Formula	Case	Functional	Remark	Result
SiO2(101) surface in the α-cristobalite phase with a silanol number of 4.9 OH/nm² (single silanols)	etch step (*O)3SnF + HF(g) → (*O)2SnF2···*OH (HF adding across the Sn-O back bond; Sn in place of the reacting Si atom), 1.63 nm² cell	r²SCAN+rVV10	-	Δμ⊥ per cell (initial surface → adsorbed products, outward positive) -0.17 e Å
H-terminated Si(001)-(2×1)	reaction Ga(CH3)3(g) + H* → Ga(CH3)2* + CH4(g) (exchange with a surface group; the two bonds swap partners) at a surface Si atom, 2.36 nm² cell	r²SCAN+rVV10	-	outward dipole change Δμ per cell (TS − initial surface) 0.23 e Å; net charge on the reacting Si atom from Hirshfeld population analysis of the transition state 0.01 e; net charge on the reacting H atom from Hirshfeld population analysis of the transition state 0.00 e; net charge on the reacting Ga atom from Hirshfeld population analysis of the transition state 0.36 e; net charge on the reacting C atom from Hirshfeld population analysis of the transition state -0.18 e; change in slab dipole per cell along the outward normal from before to after the step, once any volatile product has left 0.18 e Å
Si0.5Ge0.5(100)(2×1) with two H per dimer (one on each atom)	etch step (*Ge)2(*SiH)GeH + F(g) → (*Ge)2(*SiH)Ge• + HF(g) (F• taking H), 1.22 nm² cell	r²SCAN+rVV10	one random arrangement of the alloy	dipole moment change Δμz per cell (z pointing out of the surface, after minus before the step, any volatile product removed) -0.02 e Å
β-Si3N4(0001) with 6.0 NH2 and 6.0 NH per nm²	etch step (*N)2(*NH)Ge(NH2) + HF(g) → (*N)2(*NH)GeF + NH3(g) (HF replacing NH2; Ge in place of the reacting Si atom), 1.50 nm² cell	r²SCAN+rVV10	-	dipole moment change Δμz per cell (z pointing out of the surface, after minus before the step, any volatile product removed) -0.19 e Å